With B3LYP-D4/C-PCM with no outer waters, we obtain for the [Fe(C<sub>2</sub>H<sub>7</sub>O<sub>7</sub>P<sub>2</sub>)(H<sub>2</sub>O)<sub>4</sub>]2+ cation in aqueous media (octahedral, sextet, ligand bound by 2 phosphoryl O, protonated at alcohol O and phosphoryl O ×3; ligand, in any protonation state: 1-hydroxyethane-1,1-diphosphonate) a maximum harmonic frequency ω<sub>max</sub> of 3803 cm-1.